Calculated properties

| compound | case | method | remark | result |
|---|---|---|---|---|
| isolated slab with 5 metal-atom layers built from bulk P42/nmc HfO2 in the (101) orientation | indices based on a 3.6 × 3.6 × 5.2 Å unit cell, bare surfaces | r2SCAN+rVV10 | not checked against measurements; it may have no barrier to the lower form; only metastable; the k-mesh can miss a band edge | two-surface average ionization energy (IE) 7.16 eV; electron affinity χ (two-surface average) 2.39 eV; calculated band gap Eg (counting any surface states) 4.77 eV |
| free-standing (010) slab of monoclinic (P21/c) Hf0.5Zr0.5O2 with 6 cation layers | lateral cell dimensions optimized, areas counted as cut, Hf and Zr on alternating atomic planes, nothing adsorbed | HSE06 on r2SCAN+rVV10 geometries | not checked against measurements; the k-mesh can miss a band edge | ionization potential (IP) at the face with the higher vacuum level 9.08 eV; IP (surface with the lower vacuum level) 9.05 eV; EEA on the high-vacuum-level side of the film 3.80 eV; electron affinity (EA) on the lower-vacuum-level side 3.77 eV; calculated band gap Eg (counting any surface states) 5.28 eV |
| isolated slab with 5 metal-atom layers built from bulk P42/nmc ZrO2 in the (101) orientation | indexed with a = 3.6 Å, b = 3.6 Å, c = 5.2 Å, coverage of 2 H2O per 45 Å² on each surface | one-shot HSE06 on r2SCAN+rVV10 orbitals and geometries | not checked against measurements; sensitive to the arrangement of H; the k-mesh can miss a band edge | two-surface average ionization energy (IE) 7.69 eV; electron affinity χ (two-surface average) 1.74 eV; calculated band gap Eg (counting any surface states) 5.95 eV |
| a free-standing (0001) film of 5 cation layers cut from layered hexagonal (P63/mmc) ZnO | indexed on a 3.4 × 3.4 × 4.4 Å cell, bare | HSE06 on r2SCAN+rVV10 geometries | this method missed its lab check; the k-mesh can miss a band edge | IE from the bulk valence band edge (two-face mean) 6.36 eV |